Calculations on RbTiPBr2 in No. 187 with PBEsol yield a volume per atom of 28.9 Å³ per atom.

With PET-OMat-S (machine-learned potential), we obtain for MnFeNi6 in P4/mmm a volume per atom of 11.2 Å³ per atom.

Calculations on B4N2AsP in No. 6 with GFN1-xTB (tight binding) yield a volume per atom of 9.4 Å³ per atom.

Calculations on L12 Cu3Ag in No. 221 with r2SCAN+D3(BJ)-ATM yield a volume per atom of 12.8 Å³ per atom.